Calculated properties

amorphous InGaZnO4 of low density (5.24 g/cm³), Ga atom (neighbours O at 1.81, 1.83, 1.87 and 1.87 Å; nearest metal Ga at 3.04 Å), defect-free, quenched sample 5 by HSE06 ΔSCF on r2SCAN geometries (remark: not checked against measurements; a learned potential made the glass) → Ga 2p core-level shift (CLS) from the mean Ga binding energy in the pristine film 0.19 eV